Computed values

A neutral missing Ge atom in Na$_{2}$MnGeO$_{4}$ (#7) (32-atom cell) was studied in GGA-PBEsol, where its net spin moment of the cell equals 16 μB and its largest spin moment on one atom equals 2.993 μB. A neutral interstitial H atom in Ba$_{2}$Mg$_{2}$Sb$_{3}$ (#2) (28-atom cell) was studied in r²SCAN, where its net spin moment of the cell equals 1 μB and its largest spin moment on one atom equals 0.181 μB. A neutral missing Os atom in NbOsSb (#216) (24-atom cell) was studied in LAK (remark: doubtful: the moment doesn't fit the electron count, so bands are partly filled on this k-mesh), where its net spin moment of the cell equals 1.695 μB and its largest spin moment on one atom equals 0.353 μB. Neutral Co on the Zn site (next to 8 Ti and 6 Zn) in Ti$_{4}$CoZn$_{3}$ (#123) (32-atom cell) was studied in LDA, where its net spin moment of the cell equals 1.051 μB and its largest spin moment on one atom equals 0.794 μB.